DFT results

HISS+SOC predicts that Zn2Hg2CdSe5 (#160) (under biaxial strain of +1.2% in the (0001) plane) has a calculated E_g (direct) of 1.039 eV, a strain energy per atom of 2.373 meV per atom and a direction-averaged in-plane stress σ_ip (positive for tension) of 1.211 GPa.
optB88-vdW gives Al2CaSb2 (#166) (remark: doubtful: it includes the strain energy of another functional's geometry) a heat of formation of -0.5 eV atom⁻¹.
DFT-r2SCAN predicts that Cs3NbO4 (Imm2) has a volume of 26 Å³ per atom.
MS1 gives InLiTe2 (#164) (uniaxial [11-20] strain of +1.5%, laterally clamped) a calculated band gap of 0.4 eV. In the lab, unstrained InLiTe2 (tetragonal, I-42d) shows a band gap of 1.5 eV (direct).